Zr4FeNiAs2 (Pm) by MACE-MPA-0 (machine-learned potential) => G_Hill 57.95 GPa, VRH-averaged elastic modulus E 151.3 GPa, Poisson's ratio (Voigt–Reuss–Hill average) 0.305, longitudinal wave velocity of the polycrystalline aggregate 5.289 km/s, v_t (polycrystal) 2.799 km/s, elastic-constant Debye temperature T_D 357.7 K